First-principles data

r²SCAN+rVV10 run on MgYKTe3 in Cmcm, No. 63 finished: 3p-projected electron count per K site in the occupied bands = 6.0, occupied K 3p band centre relative to the VBM = -13.78 eV, 4d-projected electron count per Y site in the occupied bands = 1.9, 5s-projected electron count per Te site in the occupied bands = 1.8, occupied Te 5s band centre relative to the VBM = -10.13 eV, 5p-projected electron count per Te site in the occupied bands = 4.9